Calculated properties

TaMo2CrN2 in #99, v_Cr^{×}, 24-atom cell, from the pure elements | PBEsol | formation energy 1.0 eV
RhPd5 in #123, (101)-oriented surface, 10.6 Å film | LDA | work function 5.2 eV
TiMo2Al in #216 | LDA | density of states within about 0.4 eV of the Fermi level 0.918 states/eV per atom
silicon monotelluride, Al_Si in a sheet, 1 in 18 | r²SCAN | lattice constant a 3.850 Å | lattice constant b 4.081 Å | height between the outermost atoms 4.688 Å | mean distance from the doped site to its 4 nearest neighbours 2.543 Å | change in area per atom 0.150 %
HfMoS2TeSe in #44 | PET-MAD-S 1.6 (machine-learned potential) | transverse speed of sound in a polycrystal 1.598 km/s | elastic Debye temperature 187.2 K
VP4 in C2/m, (001) surface, 4.9 Å film | PBEsol+DMFT | largest lasting moment of a d shell in the paramagnet 0.325 μB | largest instantaneous moment of a d shell 1.870 μB | mass enhancement of the quasiparticles 1.143
cubic cadmium(II) selenide in #216, (110)-oriented surface, 4.3 Å film | r²SCAN | electron affinity 3.7 eV [observed: CdSe (wurtzite, P63mc): electron affinity = 4.95 eV (300 K)]
YRuSn3 in #107, (100)-oriented surface, 7.0 Å film | r²SCAN (remark: doubtful: the cell's symmetry or starting geometry may have kept it from a lower structure) | surface energy 0.9 J/m²